gas-phase dissociative ionization e⁻ + Ir(C5Me5)(cod) → Ir(cod)⁺ + C5Me5 + 2 e⁻, cod: 1,5-cyclooctadiene; ωB97M-V//ωB97X-D3(BJ) (remark: not checked against measurements); thermochemical threshold energy at 0 K 11.04 eV